DFT results

Compound; System; Method; Remark; E_b relative to 4 isolated H atoms (E_b > 0 if bound), E_F at midgap of Si [eV]; Dissociation energy into 4 free H atoms, Fermi level at the CBM of Si [eV]
silicon vacancy with 4 added hydrogen atoms near the interface of Si3N4 on silicon(001); d_int = 1.2 Å (in Si, from interface #1); HISS; "one site in one model; includes a wider rearrangement of the stack; the carrier is trapped on other atoms nearby; not checked against measurements"; 11.94; 11.19